Simulation summary

When aqueous Si(OH)2-O in the ring Si(OH)2O(SiH2O)4 (before any attack on the bond shown by the dash) is calculated with ωB97M-V/SMD//B3LYP-D4, the Wiberg index of the scissile Si–O bond to the leaving group is 0.71, the IAO atomic charge at the Si centre is 1.96 e, the IAO charge q(O) of the leaving atom is -1.02 e, the highest occupied molecular orbital (HOMO) energy is -10.848 eV and the ε_LUMO (orbital may be diffuse) is 0.760 eV.
When the gas-phase reaction SnCl3(NHMe) → SnCl3 + NHMe is calculated with a collision-limit estimate on r²SCAN-D4//PBE0-D3(BJ) (remark: not checked against measurements), the upper-limit estimate of log10(k∞ / s⁻¹) at T = 200 °C is -7.7, the upper-limit estimate of log10(k∞ / s⁻¹) at T = 300 °C is -3.1 and the upper-limit estimate of log10(k∞ / s⁻¹) at T = 400 °C is 0.2.
We ran r²SCAN+rVV10//rev-vdW-DF2 on CH3N(CH2)CH2 adsorbed on the Cu(111) surface (remark: the same calculation in rev-vdW-DF2 missed its lab check) and found that its E_f [CH4(g)/NH3(g)/H2(g) reference] is 3.78 eV.
When the isolated neutral Mn–Zn diatomic system (lowest electronic state found, the interaction energy over the bare nuclei's repulsion) is calculated with scalar-relativistic r²SCAN (remark: not checked against measurements), the interatomic screening function at 2 Å separation is 0.000247, the interatomic screening function at 2.2 Å separation is 0.000123, the interatomic screening function at 2.4 Å separation is 5.61e-05, the interatomic screening function at 2.6 Å separation is 1.85e-06 and the interatomic screening function at 2.8 Å separation is -2.6e-05.